crystal; symmetry; case; method; γ_surf [J m-2]; lab value
trigonal Ta16TiZr3N24; P312; (2-1-11)-oriented surface; r2SCAN; 2.5; -
monoclinic Ni8MgCa3O16; Pm; (302)-oriented surface; r2SCAN; 1.4; -
rhombohedral yttrium sesquioxide; R-3; (0001)-oriented surface; r2SCAN; 1.4; Y2O3 (cubic, Ia-3): mean surface energy 1.66 J/m² (surface enthalpy)
monoclinic ThPb5K3F17; Pm; (10-1)-oriented surface; r2SCAN; 0.3; -
monoclinic NbTiLa2O3N3; Pm; (010)-oriented surface; r2SCAN; 1.3; -
rhombohedral Cu5Li16Ge5Te3; R3m; (0001)-oriented surface; r2SCAN; 0.3; -
orthorhombic RuNi2NbTa2B4; Pmm2; (112)-oriented surface, ISPIN = 1; PBEsol; 3.0; -
Sn3SbTe2; P-3m1; (01-13) surface; r2SCAN+rVV10; 0.4; -
MgThSe3; Cmcm; (001) surface; r2SCAN; 0.6; -
tetragonal Ga4CuSc; I4/mmm; (101)-oriented surface; PBEsol; 1.1; -
rhombohedral NdTlO3; R-3; (01-12)-oriented surface; r2SCAN+rVV10; 1.1; -
tetragonal Al2BeSiAs4; I-4; (102)-oriented surface; r2SCAN; 0.9; -